Computed values

When Al8IrTiHf in No. 139 is calculated with DFT-HSE06, the enthalpy of formation is -0.55 eV atom⁻¹. When Co2IrTi3 in No. 164 is calculated with SevenNet-0 (machine-learned potential), the enthalpy of formation is -0.59 eV atom⁻¹.